orthorhombic ordered Zr0.25Ti0.75N (Cmmm), oxygen-on-nitrogen substitution (next to 5 Ti and 1 Zr), 12.5% O doping
functional: DFT-PBEsol
density of states within about 0.4 eV of the Fermi level: 0.380 states/eV per atom

Ti2GaN MAX phase, silver-on-gallium substitution, site fraction 1/8
functional: DFT (r2SCAN)
lattice constant a: 3.004 Å
lattice constant c: 13.31 Å
mean distance from the doped site to its 12 nearest neighbours: 2.910 Å
change in volume per atom: 0.914 %

hexagonal Rh3Co7 (P-6m2)
functional: optB88-vdW
density of states within about 0.4 eV of the Fermi level: 1.232 states/eV per atom
spin polarisation near the Fermi level: -14.08 %
largest spin moment on one atom: 1.719 μB

monoclinic MnAlB (C2/m), (010) facet, 4.4 Å thin film
functional: HSEsol
largest spin moment on one atom: 3.247 μB

ScCuSe2, (110) film, ≈11-Å-thick layer with the outermost Se substituted by Te, indices in the ordered crystal's lattice basis
functional: HSEsol
computed smallest direct gap: 1.794 eV

monoclinic ZnAs2, nickel-on-zinc substitution (site 1 of 2), site fraction 1/8
functional: DFT (r2SCAN)
remark: doubtful: the moment doesn't fit the electron count, so bands are partly filled on this k-mesh
net spin moment of the cell: 0.988 μB
largest spin moment on one atom: 0.596 μB

tetragonal BaAgGaGe2 (I-4m2), zinc-on-gallium substitution, site fraction 1/5
functional: DFT-PBEsol
substitution energy: -0.05 eV

InGaSSe (Pmn21), (100) surface, 5.8 Å film
functional: DFT (LDA)
ionization energy: 5.70 eV

trigonal RhPt2Ga2 (P-3m1), (0001) facet, 10.4 Å thin film
functional: DFT-PBEsol
work function: 4.97 eV

Au5Ag4Ge (P4/mmm)
functional: SevenNet-l3i5 (machine-learned potential)
shear modulus (Hill average): 13.75 GPa
Young's modulus (Hill average): 39.56 GPa
elastic constant C11: 129.7 GPa
elastic constant C12: 96.43 GPa
elastic constant C13: 99.80 GPa
elastic constant C33: 120.4 GPa

monoclinic Fe13Si2 (C2/m), (001) facet, 14.0 Å thin film
functional: DFT-PBEsol
density of states within about 0.2 eV of the Fermi level: 0.907 states/eV per atom
spin polarisation near the Fermi level: -18.59 %
largest spin moment on one atom: 2.818 μB

orthorhombic Li2O (Pnma), (001) facet, 8.7 Å thin film
functional: WC
remark: doubtful: it includes the strain energy of another functional's geometry
surface energy: 0.66 J/m²